Simulation summary

formula & symmetry & system & method & remark & result \\
\hline
Se1 Te1 W1 & No. 164 & nanosheet, number of layers: 3 & HSE06@PBE & doubtful & ionization potential 4.31 eV \\
Al1 N1 & - & thin film exposing the (001) face, ~8 Å thick & rSCAN & - & electron affinity 1.23 eV \\
YSeH & P-6m2 & - & PW91 & - & volume 16.7 Å³/atom \\
Al1 Br2 N2 Nb1 & No. 6 & nanosheet, number of layers: 2 & LDA & doubtful & ionization potential 5.81 eV \\
B3 Ca2 Li1 Mg2 N6 & No. 69 & - & PET-OMat-S (machine-learned potential) & - & bulk modulus 92 GPa \\
InAl2P3 & P3m1 & neutral P vacancy (next to 3 Al and 1 In), 24-atom cell & PBEsol+D3(BJ) & doubtful: the moment doesn't fit the electron count, so bands are partly filled on this k-mesh & net spin moment of the cell 0.778 μB; largest spin moment on one atom 0.128 μB \\
B2 Fe1 Ni1 & No. 31 & (0 1 0) slab, d$_{slab}$ = 5.1 Å & LDA & doubtful & density of states within about 0.2 eV of the Fermi level 0.764 states/eV per atom \\
Al4 Ta1 Ti1 & No. 38 & (0 1 0) slab, d$_{slab}$ = 3.9 Å & PBEsol & - & surface energy 2.01 J/m2 \\